With r2SCAN, we obtain for a (11-20)-oriented surface of MgCd3STe3 in #156 (d_slab = 8.9 Å) an ionization energy of 5.72 eV.

With PBEsol, we obtain for a (11-20)-oriented surface of ZrPd2O6 in #162 (d_slab = 5.1 Å) an ionization energy of 6.79 eV.

Calculations on a (010)-oriented surface of ordered MgS0.5Se0.5 in #59 (d_slab = 10.6 Å) with optB86b-vdW yield an ionization energy of 5.20 eV.

With MGGAC, we obtain for an isolated sheet of HfSSe in #11 (2-layer stack) an ionization energy of 6.53 eV.

Calculations on a (010)-oriented surface of Rb4IrO4 in #12 (d_slab = 6.5 Å) with LDA yield an ionization energy of 0.90 eV.

With mTASK, we obtain for the (11-20) surface of KBaSb in P63/mmc (8.9 Å film) an ionization energy of 2.32 eV.

Calculations on a sheet of CuSO4 in P21/m (1 layer) with r2SCAN+D4 (remark: not the ground state) yield an ionization energy of 7.71 eV.

Calculations on a (110)-oriented surface of RbKCdO2 in #107 (d_slab = 11.3 Å) with WC yield an ionization energy of 3.64 eV.

Calculations on a (100)-oriented surface of CdHg2S3 in #36 (d_slab = 18.6 Å) with HISS+SOC yield an ionization energy of 5.97 eV.

With HSE06, we obtain for a (110)-oriented surface of ordered CdSe0.5Te0.5 in #122 (d_slab = 6.7 Å) an ionization energy of 5.93 eV.

Calculations on a (010)-oriented surface of Pb6S2SeTe3 in #12 (d_slab = 13.2 Å) with HISS yield an ionization energy of 5.19 eV.

Calculations on a sheet of BiTe2 in C2/m (2 layers) with HSE06+D3(BJ) yield an ionization energy of 4.83 eV.